DFT results

compound  system  functional  remark  mean length of the In atom's bonds to the host (in the fourth atomic layer (under a dimer row)) [Å]
clean Si(001)-(2×1)  neutral In atom on Si's site, surface supercell of 2.36 nm²  r²SCAN+rVV10  includes a rearrangement of the surface  2.68